Computed values

the (10-14) ZnMn3O7 surface (R-3) (terminated by O over O and Mn, from the bulk band edges) was studied in hybrid DFT (HSE06), where its electron affinity equals 5.50 eV.
Within DFT (r2SCAN), the (510) CuTi2O5 surface (C2/c) (terminated by 3 O (out of Ti2O4) over 2 Cu, O, Ti2O2 (out of Ti2O4) and Ti2O4, from the bulk band edges) is found to have an electron affinity of 5.61 eV.
the (30-1) LaY3S6 surface (P2_1/m) (terminated by S over 2 S, from the bulk band edges) was studied in DFT (r2SCAN), where its electron affinity equals 4.84 eV.
the (211) HfZrO4 surface (P4/nbm) (terminated by O (out of HfZrO2) over half a layer of O, half a layer of O, HfZrO (out of HfZrO2) and HfZrO2, from the bulk band edges) was studied in DFT (r2SCAN), where its electron affinity equals 3.93 eV.
Within DFT (r2SCAN), the (011) Sr5Zr3F22 surface (P2_12_12) (terminated by F over 2 F, F and F, from the bulk band edges) is found to have an electron affinity of 2.66 eV.
the (100) Ca3Ga2P4 surface (C2/c) (terminated by half a layer of Ca over P, from the bulk band edges) was studied in hybrid DFT (HSE06), where its electron affinity equals 0.83 eV.
Within hybrid DFT (HSE06), the (11-2) BaHf(PO4)2 surface (C2/m) (terminated by O over O, O and PO, from the bulk band edges) is found to have an electron affinity of 1.91 eV.
the (0001) MgIn2N2 surface (R-3m) (terminated by In over N, from the bulk band edges) was studied in DFT (r2SCAN), where its electron affinity equals 4.60 eV.
the (11-20) La4MnOS6 surface (P6_3mc) (terminated by S over LaS and La2MnOS2, from the bulk band edges) was studied in hybrid DFT (HSE06), where its electron affinity equals 3.49 eV.
the (001) GeTe2 surface (I-42d) (terminated by 2 Te over Ge, from the bulk band edges) was studied in hybrid DFT (HSE06), where its electron affinity equals 4.54 eV.
Within hybrid DFT (HSE06), the (110) cubic double perovskite Pb2ScTaO6 surface (terminated by half a layer of O over Pb2ScTaO2, from the bulk band edges) is found to have an electron affinity of 2.88 eV.
the (11-1) AgAlSeS surface (Cc) (terminated by S over Al, from the bulk band edges) was studied in DFT (r2SCAN), where its electron affinity equals 4.11 eV.
Within DFT (r2SCAN), the (01-12) Ba3In4O9 surface (R32) (terminated by half a layer of BaO over O, from the bulk band edges) is found to have an electron affinity of 2.18 eV.
the (10-1) Ba2GeSe2S2 surface (P2_1/m) (terminated by Ba over S, from the bulk band edges) was studied in r²SCAN+rVV10, where its electron affinity equals 2.06 eV.
the (111) C9H7BrCuN3O2 surface (P-1) (terminated by CNH2Br over CuC4N2H, from the bulk band edges) was studied in r²SCAN+rVV10, where its electron affinity equals 3.43 eV.
Within r²SCAN+U, the (110) β-NiB4O7 surface (terminated by BO over 3 O, from the bulk band edges) is found to have an electron affinity of 3.84 eV.
the (11-2) LiCaMgSiN3 surface (C2/m) (terminated by Li over MgSiN, from the bulk band edges) was studied in DFT (r2SCAN), where its electron affinity equals -0.10 eV.
the (150) Bi2OS2 surface (Cmc2_1) (terminated by half a layer of O2S2 over Bi, from the bulk band edges) was studied in DFT (r2SCAN), where its electron affinity equals 3.56 eV.
Within hybrid DFT (HSE06), the (02-21) Ba3SrIrO6 surface (R-3c) (terminated by O (out of BaSrO2) over O, Ba, Ir, Ba, O, O, BaSrO2 and O, from the bulk band edges) is found to have an electron affinity of 2.49 eV.
the (0001) Rb2Pb(SeO4)2 surface (R-3m) (terminated by Rb over 3 O, from the bulk band edges) was studied in DFT (r2SCAN), where its electron affinity equals 0.55 eV.
Within r²SCAN+rVV10, the (101) KSn2Cl5 surface (I4/mcm) (terminated by half a layer of Cl over Cl and Sn, from the bulk band edges) is found to have an electron affinity of 3.39 eV.
Within r²SCAN+U, the (10-11) rhombohedral LaFeO3 surface (terminated by half a layer of LaO over O, from the bulk band edges) is found to have an electron affinity of 2.11 eV.
Within DFT (r2SCAN), the (10-11) Ca5P3H surface (P6_3/mcm) (terminated by half a layer of Ca2H over P, from the bulk band edges) is found to have an electron affinity of 2.11 eV.
the (10-11) SrRh2O6 surface (P-31m) (terminated by 2 O over Rh, from the bulk band edges) was studied in DFT (r2SCAN), where its electron affinity equals 5.66 eV.
Within hybrid DFT (HSE06), the (001) WMo2O6 surface (P4_2/mnm) (terminated by Mo over 2 O, from the bulk band edges) is found to have an electron affinity of 2.23 eV.
the (101) La3Ta2N5Se2 surface (I4/mmm) (terminated by half a layer of La over N, from the bulk band edges) was studied in DFT (r2SCAN), where its electron affinity equals 3.11 eV.
the (001) perrierite-type Sr4Ti5Si4O22 surface (C2/m) (terminated by 2 O over Sr2Si, from the bulk band edges) was studied in hybrid DFT (HSE06), where its electron affinity equals 3.42 eV.
Within hybrid DFT (HSE06), the (001) Sr3WO6 surface (P2_1/c) (terminated by O over 2 Sr, from the bulk band edges) is found to have an electron affinity of 0.89 eV.
Within hybrid DFT (HSE06), the (11-20) surface of Zn4Se3S (R3m) (ending in Zn4Se3S over Zn4Se3S, from the bulk band edges) is found to have an electron affinity of 3.81 eV.
The (101) surface of PbCrO(BO3) (Pnma) (ending in O over B, Pb, 2 O, Pb and O, from the bulk band edges) was studied in hybrid DFT (HSE06), where its electron affinity equals 3.16 eV.
Within hybrid DFT (HSE06), the (111) Ag3TaTe4 surface (P-43m) (terminated by 3 Ag over 4 Te, from the bulk band edges) is found to have an electron affinity of 4.37 eV.
the (001) Cs2Au2SnS4 surface (Fddd) (terminated by CsAu over 2 S, from the bulk band edges) was studied in hybrid DFT (HSE06), where its electron affinity equals 2.58 eV.